Simulation summary

LAK on r2SCAN geometries predicts that a Ga atom (bonded to 5 O; 3.98 Å from the defect) at an O vacancy (charge +2; the missing O was bonded to 1 In and 2 Ga; nearest metals Ga at 2.2 Å, Ga at 2.4 Å, Ga at 2.8 Å, Ga at 2.8 Å and In at 2.9 Å) in amorphous In-Ga oxide (In:Ga = 1:5) (remark: such values missed their lab check; a learned potential made the glass) has a ⁷¹Ga QCC (C_Q) of -19.5 MHz.

LAK on r2SCAN geometries predicts that a Ga atom (bonded to 4 O; to 5 O without the defect; 2.28 Å from the defect) at an O vacancy (charge 0; the missing O was bonded to 3 Ga; nearest metals Ga at 1.5 Å, Ga at 1.6 Å, Ga at 2.3 Å, Ga at 3.4 Å and Ga at 3.4 Å) in amorphous Ga-Zn oxide (Ga:Zn = 5:1) (remark: such values missed their lab check; a learned potential made the glass) has a ⁷¹Ga QCC (C_Q) of -15.8 MHz.

r2SCAN predicts that a Ga atom (neighbours O at 1.82, 1.83 and 1.94 Å; H at 1.55 Å; nearest metal Ga at 2.84 Å; 1.55 Å from the defect) at an O vacancy holding two H (charge 0; as two H on metals; the missing O was bonded to 3 Ga; nearest metals Ga at 1.7 Å, Ga at 2.1 Å, Ga at 2.9 Å, Ga at 3.2 Å and Ga at 3.5 Å) in amorphous Ga2O3 (remark: such values missed their lab check; a learned potential made the glass; the sign means little, as η is near 1) has a ⁷¹Ga QCC (C_Q) of 24.6 MHz and an EFG tensor asymmetry of 0.98.

r2SCAN predicts that a Ga atom (bonded to 4 O; 3.14 Å from the defect) at interstitial H (charge -1; as H on metal; nearest metals Ga at 1.6 Å, Ga at 1.8 Å, Ga at 2.9 Å, Ga at 3.1 Å and In at 3.2 Å) in amorphous In-Ga oxide (In:Ga = 1:2) (remark: such values missed their lab check; a learned potential made the glass; usually not the lowest form at this charge; includes a lasting rearrangement of the glass) has a ⁷¹Ga QCC (C_Q) of 11.2 MHz and an EFG tensor asymmetry of 0.83.

r2SCAN predicts that a Ga atom (with a share of the trapped electrons; neighbours O at 1.87, 1.89 and 1.94 Å; nearest metal Ga at 2.43 Å; 1.31 Å from the defect) at an O vacancy (charge 0; the missing O was bonded to 3 Ga; nearest metals Ga at 1.3 Å, Ga at 1.8 Å, Ga at 2.9 Å, Zn at 3.4 Å and Ga at 3.5 Å) in a-GaZnO (Ga:Zn = 2:1) (remark: such values missed their lab check; a learned potential made the glass; includes a lasting rearrangement of the glass; the sign means little, as η is near 1) has a ⁷¹Ga QCC (C_Q) of 19.8 MHz and an EFG tensor asymmetry of 0.93.